Calculated properties

| crystal | space group | case | theory | result |
|---|---|---|---|---|
| tetragonal MoP | I4_1md | - | DFT (r2SCAN) | resistivity times mean free path, ρλ (in the basal plane) 11.90 10⁻¹⁶ Ω m²; resistivity times mean free path, ρλ (along c) 9.592 10⁻¹⁶ Ω m² |
| tetragonal In | I4/mmm | +2% strain along [001], no Poisson relaxation | DFT (LDA) | resistivity times mean free path, ρλ (in the basal plane) 7.808 10⁻¹⁶ Ω m²; resistivity times mean free path, ρλ (along c) 7.516 10⁻¹⁶ Ω m² |
| RhAuSn2 | P-3m1 | - | DFT (PBEsol) | resistivity times mean free path, ρλ (in the basal plane) 8.283 10⁻¹⁶ Ω m²; resistivity times mean free path, ρλ (along c) 18.51 10⁻¹⁶ Ω m²; Poisson's ratio (Hill average) 0.358; longitudinal speed of sound in a polycrystal 3.980 km/s; transverse speed of sound in a polycrystal 1.869 km/s; elastic Debye temperature 229.6 K |
| TaIrCu2 | I4/mmm | - | DFT (r2SCAN) | resistivity times mean free path, ρλ (in the basal plane) 7.650 10⁻¹⁶ Ω m²; resistivity times mean free path, ρλ (along c) 33.84 10⁻¹⁶ Ω m² |
| tetragonal Ta3Nb2Ag | P4/mmm | - | DFT (PBEsol) | resistivity times mean free path, ρλ (in the basal plane) 7.151 10⁻¹⁶ Ω m²; resistivity times mean free path, ρλ (along c) 15.45 10⁻¹⁶ Ω m²; Poisson's ratio (Hill average) 0.364; longitudinal speed of sound in a polycrystal 4.422 km/s; transverse speed of sound in a polycrystal 2.046 km/s; elastic Debye temperature 264.2 K |
| tetragonal TiNbIn | I4mm | using the HfNbIn cell parameters | DFT (r2SCAN) | resistivity times mean free path, ρλ (in the basal plane) 9.874 10⁻¹⁶ Ω m²; resistivity times mean free path, ρλ (along c) 20.79 10⁻¹⁶ Ω m² |
| V2CuC | R3m | on the lattice of V2RhC | DFT (r2SCAN) | resistivity times mean free path, ρλ (in the basal plane) 8.281 10⁻¹⁶ Ω m²; resistivity times mean free path, ρλ (along c) 9.348 10⁻¹⁶ Ω m² |
| hexagonal LaPt | P6_3/mmc | - | DFT (r2SCAN) | resistivity times mean free path, ρλ (in the basal plane) 20.41 10⁻¹⁶ Ω m²; resistivity times mean free path, ρλ (along c) 10.31 10⁻¹⁶ Ω m² |
| rhombohedral LaYSeTe | R3m | - | DFT (r2SCAN) | resistivity times mean free path, ρλ (in the basal plane) 25.22 10⁻¹⁶ Ω m² |
| tetragonal HfTiInAl | P4mm | - | DFT (r2SCAN) | resistivity times mean free path, ρλ (in the basal plane) 8.696 10⁻¹⁶ Ω m²; resistivity times mean free path, ρλ (along c) 36.64 10⁻¹⁶ Ω m² |
| AlY2Sc | P4/mmm | - | DFT (r2SCAN) | resistivity times mean free path, ρλ (in the basal plane) 17.21 10⁻¹⁶ Ω m²; resistivity times mean free path, ρλ (along c) 15.67 10⁻¹⁶ Ω m² |
| tetragonal Ag2NiCu | P4/mmm | - | DFT (r2SCAN) | resistivity times mean free path, ρλ (in the basal plane) 8.262 10⁻¹⁶ Ω m²; resistivity times mean free path, ρλ (along c) 10.12 10⁻¹⁶ Ω m² |